## monoclinic Co3Ir5 (C2/c, #15), isolated Pd solute atom
r²SCAN results
dilute heat of solution of Pd: 0.22 eV
Pd solution enthalpy at saturation: 0.26 eV
Pd-induced volume change per dopant atom: 0.6 Å^3

## cubic Zr31SiN32 (Pm-3m, #221)
r²SCAN results
ρ_calc: 7.16 g/cm^3
E_compound − E_competing phases: 73 meV per atom
cohesive energy of the solid: 7.08 eV atom⁻¹
electronic DOS g(EF): 0.31 per eV per atom

## ilmenite-type ZnGeO3 (R-3, #148)
HSE06 (on a learned potential's structures, which DFT didn't relax again where its forces were small, with any size correction from that potential's own relaxations, and in HSE06's lattice) results
3D migration barrier of interstitial H (HSE06): 0.844 eV

## tetragonal Pd12GaBi3 (P4/mmm, #123), (112) surface
r²SCAN results
work function: 4.36 eV

## tetragonal YTiNi (P4/nmm, #129), species: H2
r²SCAN results
energy released on H2 uptake: 2.28 eV per molecule
relative mass taken up as H2 in the first step: 1.03 %

## Ag2HgGeSeS3 (Pc)
r²SCAN results
rigidity modulus: 14 GPa
modulus of elasticity: 39 GPa

## CaBN (Cmcm)
r²SCAN results
magnetization M: 0.00 μ_B/atom

## tetragonal Cd2SnSiP4 (I-4, #82)
PBE0 results
electronic band gap at the PBE0 level: 2.58 eV

## orthorhombic Ca2ZrO4 (Pbam, #55)
r²SCAN results
ρ_calc: 4.22 g/cm^3
E_compound − E_competing phases: -7 meV per atom
cohesive energy of the solid: 6.53 eV atom⁻¹

## spinel CdV2O4, (311) surface
RPBE results
RPBE adsorption energy of H: -0.36 eV
RPBE adsorption energy of Cl: -1.97 eV
RPBE adsorption energy of H relative to that of Cl: 1.61 eV

## tetragonal KGaTe2 (I-42d, #122), (211) surface
r²SCAN+rVV10 results
surface energy γ: 0.37 J m-2

## monoclinic Hf4N (C2/m, #12)
r²SCAN results
surface energy of the most stable facet and termination: 2.01 J m-2
work function of the most stable termination of the lowest-energy surface: 4.23 eV